formula, system, method, remark, result
"unsaturated bond on a Si atom bonded to three other Si atoms, close to the interface of SiO2 on Si(001)", "0.7 Å into the Si from interface 2, total charge +1, reaction: Si-H + H in a bond of the channel → bare Si + H2", HSE, one path at one site in one model; an end point may not be fully relaxed; the reactants have a lower arrangement; this method missed its lab check, "energy of the initial state with respect to a lone neutral dangling bond, a free H2 molecule and a hole at the Si VBM -0.25 eV"
"unsaturated bond on a Si atom bonded to three other Si atoms, close to the interface of Al2O3 on Si(001)", "0.5 Å into the Si from interface 2, the lower (001) face of Si against Al2O3, total charge +1, reaction: Si-H + H on an anion → bare Si + H2", HISS, one path at one site in one model; the same calculation in HSE06 missed its lab check, "energy of the initial state with respect to a lone neutral dangling bond, a free H2 molecule and a hole at the Si VBM -2.07 eV; relative energy of the transition state (zero: isolated neutral dangling bond + gaseous H2 + hole at the top of the Si valence band) 0.10 eV; energy of the final state with respect to the bare neutral dangling bond, a free H2 molecule and a hole at the silicon valence band maximum -0.24 eV"
a Si dangling bond (backed by two Si and one O) near the interface of HfO2/SiO2 on Si(001), "0.6 Å into the Si from interface 1, the upper (001) face of Si against SiO2, total charge +1, reaction: Si-H + H in a bond of the channel → bare Si + H2", HISS, one path at one site in one model; the reactants have a lower arrangement; the same calculation in HSE06 missed its lab check, "energy of the initial state with respect to a lone neutral dangling bond, a free H2 molecule and a hole at the Si VBM -0.74 eV"
"unsaturated bond on a Si atom bonded to three other Si atoms, close to the interface of HfO2 on Si(001)", "0.7 Å into the Si from interface 2, the lower (001) face of Si against HfO2, total charge +1, reaction: Si-H + H in a bond of the channel → bare Si + H2", HISS, one path at one site in one model; the same calculation in HSE06 missed its lab check, "energy of the initial state with respect to a lone neutral dangling bond, a free H2 molecule and a hole at the Si VBM -0.69 eV; relative energy of the transition state (zero: isolated neutral dangling bond + gaseous H2 + hole at the top of the Si valence band) 0.36 eV; energy of the final state with respect to the bare neutral dangling bond, a free H2 molecule and a hole at the silicon valence band maximum -0.12 eV"
Si4O5N2/Si(001) interface, "Si dangling bond (backed by three Si, a model of the Pb1 centre) near the interface, 1.0 Å into the Si from interface 2, total charge +1, reaction: Si-H + H in a bond of the channel → bare Si + H2", HSE, one path at one site in one model; the H2 is bound to the site; the reactants have a lower arrangement; this method missed its lab check, "energy of the initial state with respect to a lone neutral dangling bond, a free H2 molecule and a hole at the Si VBM -0.12 eV"
"threefold-coordinated Si atom bonded to two N and one O, close to the Si2N2O/Si(001) interface", "3.4 Å into the amorphous Si2N2O from interface 2, total charge +1, reaction: Si-H + H on an anion → bare Si + H2", HISS, one path at one site in one model; the bonds that change differ from those named; the reactants have a lower arrangement; not checked against measurements, "energy of the initial state with respect to a lone neutral dangling bond, a free H2 molecule and a hole at the Si VBM -1.01 eV"